Calculated properties

When an O atom (bonded to 4 La at 2.37 to 2.52 Å; 2.7 Å from the defect's centre; 3.1 Å into the amorphous La2O3 from the interface) at an O vacancy (charge +1; spin moment 1 μB; 3.5 Å into the amorphous La2O3 from the interface) in a stack of amorphous HfO2 capped with amorphous La2O3 is calculated with HSE06 (remark: one small model of the interface), the ground-state IAO charge of O is -0.71 e.

When the nearest metal to an H on metal at an O vacancy holding two H (charge 0) in amorphous In-Ga-Zn-O (In:Ga:Zn = 2:1:2) is calculated with r2SCAN ΔSCF (remark: not checked against measurements; a learned potential made the glass; some sites include a lasting rearrangement of the glass), the In 3d ⟨ΔEb⟩ over 7 In sites (zero at the mean In binding energy of the film without defects) is -0.08 eV, the lowest In 3d binding energy shift among 7 In sites with respect to the In average in the defect-free film is -0.35 eV, the maximum ΔEB(In 3d) over 7 In-occupied sites, referenced to the mean for In in the defect-free film is 0.14 eV and the 1-sigma scatter of the In 3d core-electron binding energy shift (ΔCEBE) across 7 sites where the atom concerned is indium is 0.15 eV.

We ran r2SCAN+rVV10 on a surface O atom (bonded to 5 Al; 2.2 Å below the adsorbate-free surface's top heavy atom) beside the adsorbed product of the step CCTBA → CO* + C11H10Co2O5* (CCTBA dissociates at its Co-C bond) on bare α-Al2O3(0001) (coverage 0.73 per nm²) (remark: the product may have lower forms) and found that its shortest O–Al bond length is 1.88 Å and its d_max(O–Al) is 2.16 Å.

When one Se atom on free-standing monolayer h-BN with a mono-H-terminated tetravacancy (one N and its three neighbours removed, 6 terminated rim atoms) (activated complex for permeation) is calculated with HSE06-D3(BJ) on r2SCAN+rVV10 geometries, the theoretical band gap at Γ for a periodic sheet of 74 atoms is 3.32 eV.

When the band of the antisymmetric deformation of CH3 bonded to Si (mixed with the umbrella of CH3 bonded to N; the higher in wavenumber of 2 such; 3 modes per cell) at the reacting site after the step SiMe3* → SiMe2* + Me* (earlier: SiMe3(NMe2) dissociates at its bond to NMe2) on Ru(0001) (clean) (cell area 1.0 nm²) is calculated with PBEsol (remark: not checked against measurements; the product may have lower forms), the surface-normal component of the infrared intensity per cell is 0.7 km/mol.

We ran r2SCAN+rVV10//rev-vdW-DF2 on solid In(C13H25N2)(Me)2 (C13H25N2 has SMILES CC(=CC(C)=NC(C)(C)C)[N-]C(C)(C)C) (molecular crystal, space group Fdd2, 2 formula units per primitive cell, hypothetical packing copied from the Al analogue) (remark: the same calculation in rev-vdW-DF2 missed its lab check on differences between like compounds; the real compound may be bridged, and far less volatile) and found that its electronic sublimation energy (no vibrational corrections) is 116.4 kJ mol⁻¹ and its enthalpy of sublimation at 298 K, estimated as the static sublimation energy minus 2RT is 111.5 kJ mol⁻¹.

When the gas-phase reaction W(CO)5(CNMe) → W(CO)5 + CNMe (CNMe: methyl isocyanide) is calculated with a collision-limit estimate on r2SCAN-D4//PBE0-D3(BJ) (remark: not checked against measurements), the log10 of an upper bound on the high-pressure rate constant in s⁻¹ at 200 °C is -6.0, the log10 of an upper bound on the high-pressure rate constant in s⁻¹ at 300 °C is -1.8 and the log10 of an upper bound on the high-pressure rate constant in s⁻¹ at 400 °C is 1.1.

When Mo(CO)6 adsorbed on the bare (0001) facet of Ti (intact molecule, surface coverage 0.84 nm^-2) is calculated with rev-vdW-DF2 (remark: the same calculation in r2SCAN+rVV10 missed its lab check; the program warned about an electronic state; at best metastable, as a reacted form is lower in r2SCAN+rVV10), the ΔE_ads (negative means binding) is -11.20 eV.